First-principles data

At the r²SCAN+U level, aeschynite-type YCrWO6 (calculated at 300 K) shows a cubic anharmonic force as a percentage of the harmonic force at classical thermal displacements of 14, a four-phonon percentage of the total scattering rate of heat-carrying phonons of 2 and a tunnelling contribution as a percentage of thermal conductivity of 5.

At the r²SCAN level, epsilon-lutetium sulfide shows a lattice vibrational free energy at 50 K of 33 meV per atom, a lattice vibrational free energy at 100 K of 29 meV per atom, a lattice vibrational free energy at 200 K of 10 meV per atom, a lattice vibrational free energy at 298 K of -19 meV per atom, a lattice vibrational free energy at 600 K of -151 meV per atom and a lattice vibrational free energy at 1000 K of -385 meV per atom.

At the r²SCAN level, monoclinic CaLaAl3O7 (P21) shows an effective e_33 along the optimum direction of 0.55 C/m², a largest longitudinal piezoelectric charge coefficient of 6.7 pC/N, a max. piezo charge constant d (shear mode) of 20.9 pC/N, an abs(d_h) of 0.8 pC/N, a piezoelectric voltage constant g_33 maximized over crystal orientation of 61.7 mV m/N and a maximum k_t² of 1.6 %.

At the r²SCAN and HSE06 level, cubic AlMo4S8 (F-43m) (remark: signs depend on the cell's orientation) shows a piezoelectric charge constant (d14) of 0.0 pC/N.

According to r²SCAN, monoclinic La2B8O15 (P2/c) (remark: without LO-TO splitting) has a highest Γ-point phonon frequency of 1288 1/cm.

At the r²SCAN level, tetragonal BaPr2MnS5 (I4/mcm) shows an rms vibrational amplitude of barium in the c direction at 298 K of 0.122 angstrom, a 298 K rms displacement ⟨u_⊥c²⟩^(1/2) of barium atoms of 0.111 angstrom, an rms vibrational amplitude of praseodymium in the c direction at 298 K of 0.094 angstrom, a 298 K rms displacement ⟨u_⊥c²⟩^(1/2) of praseodymium atoms of 0.085 angstrom, an rms vibrational amplitude of manganese in the c direction at 298 K of 0.079 angstrom and a 298 K rms displacement ⟨u_⊥c²⟩^(1/2) of manganese atoms of 0.101 angstrom.

According to r²SCAN, vaterite-type gadolinium borate (C2/c) (calculated at 300 K) has a median MFP of heat-carrying phonons of 93 nm, a median v_g of heat-carrying phonons of 3.5 km s⁻¹ and a median τ_ph (heat carriers) of 22 ps.

According to HSE06 + SOC, chalcopyrite copper gallium telluride has an intrinsic σ/τ along the a axis at 600 K of 3.6e-05 ×10¹⁸ per Ω m s, an intrinsic σ/τ along the a axis at 900 K of 0.0038 ×10¹⁸ per Ω m s, a c-axis electrical conductivity per relaxation time σ/τ of the undoped material at 600 K of 3.2e-05 ×10¹⁸ per Ω m s and a c-axis electrical conductivity per relaxation time σ/τ of the undoped material at 900 K of 0.0033 ×10¹⁸ per Ω m s.

According to r²SCAN, BeSiAsP (I212121) has a one-dimensional r.m.s. amplitude of vibration of beryllium atoms at 298 K of 0.088 angstrom, a one-dimensional r.m.s. amplitude of vibration of silicon atoms at 298 K of 0.074 angstrom, a one-dimensional r.m.s. amplitude of vibration of arsenic atoms at 298 K of 0.073 angstrom and a one-dimensional r.m.s. amplitude of vibration of phosphorus atoms at 298 K of 0.074 angstrom.

At the r²SCAN+rVV10 level, rhombohedral KPaAs2 (R-3m) (calculated at 600 K) shows a lattice thermal conductivity κ_L of 2.9 W/m-K, an isotopically pure κ_ph of 2.9 W/m-K, a polycrystalline lattice thermal conductivity (100 nm grain size) of 2.3 W/m-K, a thermal diffusivity due to phonons of 2.1 mm²/s, an isochoric heat capacity Cv of 1.39 MJ/(m³ K) and a heat-capacity-weighted anharmonic linewidth (% of frequency) of 2.2.

According to r²SCAN + SOC, hole-type charge carriers in hexagonal Zn2In2S5 (P63mc) (remark: The undoped crystal's own electrons and holes change the coefficient by 10 μV/K or more up to 10¹⁹ per cm³ at 600 K and up to 10¹⁹ at 900 K, and the second set's often at heavier doping and lower temperature too. Those values, of which some even have their sign reversed, hang on the gap, and on giving electrons and holes the same relaxation time. r2SCAN usually makes a gap too narrow. HSE06 gives these bands a gap of 0.85 eV) has a Seebeck coefficient α for a doping density of 1e+18/cm³ at 300 K of 548 μV K⁻¹, a Seebeck coefficient α for a doping density of 1e+19/cm³ at 300 K of 352 μV K⁻¹, a Seebeck coefficient α for a doping density of 1e+20/cm³ at 300 K of 168 μV K⁻¹ and a Seebeck coefficient α for a doping density of 1e+21/cm³ at 300 K of 9 μV K⁻¹.

According to r²SCAN+U, cubic potassium hexafluoromanganate(IV) (remark: without LO-TO splitting) has a highest Γ-point phonon frequency of 632 1/cm.